Calculations on Ag2 C1 F6 O2 Ru1 in P-1 with HSE06, on the structure from r2SCAN yield an electronic permittivity in HSE06 of 2.33.